Simulation summary

* amorphous InGaZnO4 of low density (5.24 g/cm³), Zn atom (bonded to 4 O; 3.09 Å from the defect) at an O vacancy holding one H (charge -1; as H on metal; the missing O was bonded to 2 Ga and 1 Zn; nearest metals Ga at 1.8 Å, Zn at 2.0 Å, Ga at 2.8 Å, Zn at 3.1 Å and Zn at 3.6 Å): HSE06 on r2SCAN geometries (remark: such values missed their lab check; a learned potential made the glass; it may ionize in a larger cell; metals trap two of the electrons, and in HSE06 such forms are almost never as stable as charge +1) zinc-67 quadrupolar coupling C_Q 38.6 MHz